DFT results

Compound; Space group; Case; Method; Remark; E_surf [J/m²]
Bi4Ag3O12 (301); Im-3; -; r²SCAN+rVV10; -; 0.99
sodium orthoplumbate (110); P-1; -; r2SCAN; -; 0.55
Zn2TeS (01-18); R3m; -; r²SCAN+rVV10; -; 0.43
lithium gadolinium molybdate (112); I-4; -; r²SCAN+U; -; 0.57
samarium chromite (001); Pnma; -; r²SCAN+U; -; 1.78
GaAsF6; R-3; (2-1-13) surface; r²SCAN+rVV10; -; 0.04
Ba3Si4P6 (011); P21/m; -; r²SCAN+rVV10; -; 0.74
sulfur (01-12); R-3; -; r²SCAN+rVV10; -; 0.16
TiHf3O8 (112); I-42m; -; r²SCAN+rVV10; -; 1.68
AlCo3Fe2 (10-12); P-3m1; -; r2SCAN; -; 2.61
Fe2CuGe2; Pmma; (010) surface; r2SCAN; -; 1.45
BaZrN2; P4/nmm; (001) surface; r²SCAN+rVV10; -; 0.75
In2CuSe4 (100); I-4; -; r²SCAN+rVV10; -; 0.46
EuRu2As2; I4/mmm; (001) surface; r2SCAN; -; 0.82
Rh8TmCa3 (10-11); R3m; -; r2SCAN; -; 1.66
HoCsTe2 (10-11); P63/mmc; -; r²SCAN+rVV10; -; 0.50
ZnTiHfN (001); Cmcm; -; r2SCAN; -; 1.88
ScGeO (102); P4/nmm; -; r2SCAN; -; 0.99
RhGeS; P21/c; (100) surface; r2SCAN; -; 0.96
Pr3Si2S8I; C2/c; (20-1) surface; r²SCAN+rVV10; -; 0.54
NbCoLaCaO6 (10-1); Pc; -; r2SCAN; -; 1.28
double perovskite NbScSr2O6 (110); P21/c; -; r2SCAN; -; 1.26
ZnSnN2; P3m1; (10-11) surface; r2SCAN; may be polar; 1.35
Li5CuP2O8 (001); Pm; -; r2SCAN; -; 0.53
BaAs2 (021); Pc; -; r²SCAN+rVV10; may be polar; 0.61
WHoC2 (001); Pnma; -; r2SCAN; -; 1.99
delta-gallium selenide (11-20); -; -; r²SCAN+rVV10; -; 0.84
V6Cu11O26 (010); P-1; -; r²SCAN+U; may be polar; 0.82
OsRu2V5 (102); I4/mmm; -; r²SCAN+rVV10; -; 3.60
Mn2CuS4 (211); Fd-3m; -; r2SCAN; -; 0.68
Cr2Nb4Si5 (100); Ibam; -; r2SCAN; -; 2.14
ScCuSi; Pnma; (100) surface; r2SCAN; -; 1.81